Calculated properties

1. N_O in amorphous In-Ga-Zn-O (In:Ga:Zn = 5:1:6), at an O site originally bonded to Ga at 1.84 Å, In at 2.06 Å, In at 2.16 Å, Fermi level at the conduction band minimum, against ½N2 and ½O2: DD-PBE0 (remark: a learned potential made the glass; not checked against measurements, and a related check on crystals missed; one site in one model) formation energy (charge +1) 6.09 eV, formation energy (charge -1) 3.64 eV
2. CCCC adsorbed at the Ni-terminated (100) face of δ-Ni2Si, with axes b < a < c: r²SCAN+rVV10//rev-vdW-DF2 (remark: the same calculation in rev-vdW-DF2 missed its lab check) formation energy (against CH4(g) and H2(g)) 8.55 eV